Calculated properties

## LaSb₃ (space group Pm3̄m)
r²SCAN+rVV10 results
single-crystal elastic constant C11: 73.5 GPa
single-crystal elastic constant C12: 59.2 GPa
single-crystal elastic constant C44: 28.2 GPa

## Cu(HSeO3)2·2H2O (space group P21/c)
r²SCAN+rVV10 results
c-axis electron effective mass: 20 m0

## CuMg₂Ta₂O₈ (space group C2/c)
r²SCAN shifted to the HSE06 gap results
refractive index along the b axis at 589 nm: 1.93
refractive index at 589 nm for light polarized at 32° to a: 1.94
RI at 589 nm (33° from the c axis): 2.01

## KCuTe (space group P6₃/mmc)
r²SCAN+SOC results
valence-band spin-splitting energy: 0.00 meV
spin-splitting parameter α of the valence band: 0.00 eV Å
conduction band spin-splitting energy: 0.00 meV
SOC-induced spin-splitting parameter α (conduction band): 0.00 eV Å

## Hf4ZrMnSb2 (space group I4/mcm)
r2SCAN meta-GGA results
E_form: -0.49 eV/atom

## Sm₉Ga₄ (space group I4/m)
r2SCAN meta-GGA results
number of electrons outside the atoms per formula unit: 0.25

## CuAuSb₃ (space group P6̄c2)
r2SCAN meta-GGA results
Sb 5p electron count per atom (filled states): 3.3
occupied Sb 5p band centre relative to E_F: -3.35 eV

## K₃NpTi₂Te₆ (space group C2/m)
r²SCAN+rVV10 results
conduction-band effective mass: 0.67 m0

## AgBO₂ (space group Cc)
HSE06 hybrid DFT results
computed min. direct gap: 2.83 eV
computed band gap with SOC: 2.75 eV

## CaPdCu₂Ga₄ (space group R3̄m)
r2SCAN meta-GGA results
remark: metallic, and in good metals electrons carry most of the heat
K/G: 2.21
compressional wave velocity: 4.35 km s⁻¹
transverse speed of sound: 2.31 km s⁻¹
Debye sound velocity v_D: 2.58 km s⁻¹
θ_Debye: 298 K
κ_min: 0.75 W m⁻¹ K⁻¹

## Cs₂LiAsS₄ (space group Cmc2₁)
r²SCAN+rVV10 results
electron density-of-states effective mass: 2.9 m0
conduction-band effective DOS at 300 K: 1.2e+20 cm^-3
energy separation between the two lowest conduction bands: 0.00 eV
hole effective mass: 1.4 m0
m_dh*: 2.7 m0
N_v at 300 K: 1.1e+20 cm^-3

## RbTl₂CdBr₅ (space group I4/mcm)
r²SCAN+rVV10 results
volume per atom: 32.5 Å³/atom

## Ag8GeTe6 (space group Pmn21)
r²SCAN+rVV10 results
electron density-of-states effective mass: 0.32 m0
conduction-band effective DOS at 300 K: 4.6e+18 cm^-3
energy separation between the two lowest conduction bands: 0.42 eV
hole effective mass: 0.89 m0
m_dh*: 1.2 m0
N_v at 300 K: 3.5e+19 cm^-3

## PdAuO₂ (space group P6₃/mmc)
r2SCAN meta-GGA results
ε″ (interband, 3 eV): 11
ε″ (interband, 5 eV): 6.2

## Y₂CuSn (space group P2₁/m)
r2SCAN meta-GGA results
orbital-resolved DOS at E_F for Y 4d (eV⁻¹ per Y atom): 0.69
orbital-resolved DOS at E_F for Cu 3d (eV⁻¹ per Cu atom): 0.073
orbital-resolved DOS at E_F for Sn 5s (eV⁻¹ per Sn atom): 0.009
orbital-resolved DOS at E_F for Sn 5p (eV⁻¹ per Sn atom): 0.13

## Ba₃SrIrO₆ (space group R3̄c)
r2SCAN meta-GGA results
V_zz at the Ba nucleus: -15.4 ×10²¹ V/m²
EFG asymmetry (Ba): 0.54
unsigned quadrupole coupling constant (QCC) of Ba: 87.7 MHz
highest NQR transition frequency for Ba: 45.9 MHz
V_zz at the Sr nucleus: -18.1 ×10²¹ V/m²
EFG asymmetry (Sr): 0.03